baddeleyite-type hafnium oxide, interstitial Au, ground-state configuration in each charge state; HSE06 (remark: a doubtful state; not checked against measurements); lowest principal elastic dipole moment at charge -1 and E$_F$ = E$_v$ (positive sign: defect expands the lattice): 9.0 eV; middle eigenvalue of the elastic dipole tensor, charge state -1, E$_F$ at the valence band maximum (positive for lattice expansion): 18.9 eV; largest eigenvalue of the defect force-dipole tensor at charge -1, with the Fermi level at the valence band edge (positive when the defect expands the lattice): 23.2 eV